At the r2SCAN level, CaYPdGa [Amm2] shows an occupation n_4d per Y atom of 1.9, an occupied Y 4d band centre relative to EF of -1.86 eV, an occupation n_4d per Pd atom of 9.4, an occupied Pd 4d band centre relative to EF of -3.27 eV, an occupation n_4s per Ga atom of 1.4 and an occupied Ga 4s band centre relative to EF of -6.21 eV.

At the r2SCAN+rVV10 level, VP5O15 [P21/m] shows an occupation n_3d per V atom of 2.9, an occupied V 3d band centre relative to EF of -4.03 eV, an occupation n_3p per P atom of 1.0, an occupied P 3p band centre relative to EF of -6.48 eV, an occupation n_2p per O atom of 4.8 and an occupied O 2p band centre relative to EF of -4.09 eV.